| Compound | Symmetry | Case | Method | Electron effective mass [m0] | expt. |
|---|---|---|---|---|---|
| 39R-SiC | R3m | under biaxial strain of +3% in the (0001) plane | GFN1-xTB (tight binding) | 0.68 | unstrained SiC (α, P63mc): electron mass 0.62 m_e (weighted average over directions) |